When Si impurity at the Sigma 3 (111) symmetric tilt boundary about [11̄0] in bcc Ta (1 solute atom per 0.76 nm²) is calculated with r2SCAN (remark: not checked against measurements; the host has moments that may be an artifact), the free-surface segregation energy from a substitutional site in bulk Ta (negative if bound) (solute left where the cleavage finds it) is -1.44 eV.